Calculated properties

Ga4Se3S5 [P1] / MS0 (remark: doubtful: it includes the strain energy of another functional's geometry) / energy of mixing from GaSe2 and GaS2 in the P1 structure 3.667 meV/atom